Formula  Space group  System  Theory  Remark  Result  experimental value
Na2TiMoO6  R3  -  PET-OMAD-S (machine-learned potential)  -  lowest optical phonon at the zone centre (negative if imaginary) 81.34 cm⁻¹  -
MoReS3Se  P3m1  -  PBE  doubtful: it includes the strain energy of another functional's geometry  formation energy -0.5 eV per atom  -
TiO2  P6222  -  HSE06  -  calculated band gap 5.0 eV  TiO2 (phase not stated): band gap = 3.05 eV (above 800 K)
NbW  Pm-3m  -  PBE  -  volume 17 Å³ per atom  -
ordered W0.5Mo0.5STe  Cm  biaxial ε∥ = +0.75%, (100) plane  rev-vdW-DF2  -  mean electron effective mass 0.55 electron masses  -
ordered Na0.5Li0.5AgIn2S4  C2  biaxial ε∥ = +1.5%, (001) plane  PBEsol+D3(BJ)  -  calculated smallest direct gap 1.068 eV  -
K2Na2OI2  I4/mmm  -  PBEsol  -  shear modulus (Hill average) 7.03 GPa; Young's modulus (Hill average) 18.62 GPa; elastic constant C11 33.90 GPa; elastic constant C12 2.74 GPa; elastic constant C13 11.74 GPa  -
Pb3STe2  I4/mmm  -  PET-MAD-S 1.6 (machine-learned potential)  -  bulk modulus 41 GPa  -
SnPtTe4  P2/m  biaxial ε∥ = -2%, (010) plane  rev-vdW-DF2  -  lattice constant a 5.404 Å; lattice constant b 4.220 Å; lattice constant c 7.151 Å; density 8.392 g/cm³; mean distance to the nearest neighbour 2.774 Å; shortest distance from Sn to its first shell of neighbours 2.935 Å  -
α-titanium  P6_3/mmc  shear strain of +5.4% between the [0001] and [1-100] directions  PBEsol  -  lowest optical phonon at the zone centre (negative if imaginary) 122.7 cm⁻¹  -
TaPF  Cmmm  -  PBEsol  -  density 8.015 g/cm³; mean distance to the nearest neighbour 2.268 Å; lattice constant a 7.709 Å; lattice constant b 9.129 Å; lattice constant c 2.719 Å; mean distance from the Ta site to its first shell of neighbours 2.168 Å  -
K2PbGeO4  C2  -  PBEsol  -  calculated band gap 2.8 eV  -